When a nanosheet of Sb2S3 is calculated with WC, the E_vac − E_CBM is 5.2 eV. When a nanosheet of ordered In0.5Ga0.5S is calculated with HSE (remark: doubtful), the E_vac − E_CBM is 4.0 eV. We ran GGA-PBE on a nanosheet of PbSnNF (+1.2% in-plane biaxial strain) and found that its E_vac − E_CBM is 4.7 eV. We ran GGA-PBE on a nanosheet of GdYBr6 (-1% in-plane biaxial strain) and found that its E_vac − E_CBM is 5.2 eV. We ran HSE06@PBE on a nanosheet of ordered Hg0.5Zn0.5Cl2 (in the unit cell of HgZnBr4) and found that its E_vac − E_CBM is 4.6 eV. We ran PBE0@PBE on a nanosheet of CPH6F (remark: doubtful) and found that its E_vac − E_CBM is 1.7 eV. We ran GGA-PBE on a nanosheet of MoSSe (ε_yy = +1.6%, other strain components zero, y in-plane and ⊥ shortest lattice vector) (remark: doubtful) and found that its E_vac − E_CBM is 4.6 eV. We ran GGA-PBE on a nanosheet of GeSb2Te4 (-2% in-plane biaxial strain) (remark: doubtful) and found that its E_vac − E_CBM is 3.9 eV.